- HfTaTi2N4 [Cmmm, no. 65]: HISS (remark: doubtful: the k-mesh, or the interpolation on it, may be too coarse) D(E) averaged from about 0.2 eV below to about 0.2 eV above EF 0.371 states/eV per atom